Computed values

compound & symmetry & theory & result \\
\hline
orthorhombic AlAu$_{6}$Pd & Amm2, no. 38 & r²SCAN & Pd 4d orbital occupancy per atom 9.4; palladium 4d band centre (filled states only, Fermi level at zero) -2.92 eV; Au 5d orbital occupancy per atom 9.7; gold 5d band centre (filled states only, Fermi level at zero) -4.64 eV; Al 3p orbital occupancy per atom 2.3; aluminum 3p band centre (filled states only, Fermi level at zero) -4.68 eV \\
orthorhombic FeVHf & Imma, no. 74 & r²SCAN & Hf 5d orbital occupancy per atom 3.2; hafnium 5d band centre (filled states only, Fermi level at zero) -1.98 eV; V 3d orbital occupancy per atom 3.9; vanadium 3d band centre (filled states only, Fermi level at zero) -1.81 eV; Fe 3d orbital occupancy per atom 6.7; iron 3d band centre (filled states only, Fermi level at zero) -2.53 eV \\
orthorhombic SnAl$_{2}$La$_{2}$ & Cmcm, no. 63 & r²SCAN & Sn 5s orbital occupancy per atom 1.3; tin 5s band centre (filled states only, Fermi level at zero) -7.50 eV; Sn 5p orbital occupancy per atom 2.9; tin 5p band centre (filled states only, Fermi level at zero) -2.08 eV \\
triclinic C$_{15}$H$_{9}$NO$_{3}$ & P-1, no. 2 & r2SCAN+rVV10 & C 2p orbital occupancy per atom 2.6; VBM-referenced center of mass of the occupied C 2p partial DOS -5.28 eV; H 1s orbital occupancy per atom 0.7; VBM-referenced center of mass of the occupied H 1s partial DOS -5.97 eV; O 2p orbital occupancy per atom 4.5; VBM-referenced center of mass of the occupied O 2p partial DOS -4.20 eV \\
monoclinic Ni$_{3}$Ta$_{4}$Te$_{16}$ & C2/m, no. 12 & r2SCAN+rVV10 & Te 5p orbital occupancy per atom 4.2; tellurium 5p band centre (filled states only, Fermi level at zero) -3.18 eV \\
tetragonal zirconium diselenide (ZrSe$_{2}$) & I4/m, no. 87 & r2SCAN+rVV10 & Zr 4d orbital occupancy per atom 2.7; Se 4p orbital occupancy per atom 4.5; VBM-referenced center of mass of the occupied Se 4p partial DOS -2.31 eV \\
monoclinic BiRhY$_{2}$ & P2$_{1}$/m, no. 11 & r2SCAN+rVV10 & Y 4d orbital occupancy per atom 1.9; yttrium 4d band centre (filled states only, Fermi level at zero) -2.14 eV; Rh 4d orbital occupancy per atom 8.5; rhodium 4d band centre (filled states only, Fermi level at zero) -2.24 eV; Bi 6s orbital occupancy per atom 1.6; bismuth 6s band centre (filled states only, Fermi level at zero) -11.33 eV \\
orthorhombic AuNiCuO$_{4}$ & Imma, no. 74 & r2SCAN+U & Cu 3d orbital occupancy per atom 9.6; copper 3d band centre (filled states only, Fermi level at zero) -1.85 eV; Ni 3d orbital occupancy per atom 8.2; nickel 3d band centre (filled states only, Fermi level at zero) -3.20 eV; Au 5d orbital occupancy per atom 8.4; gold 5d band centre (filled states only, Fermi level at zero) -6.07 eV \\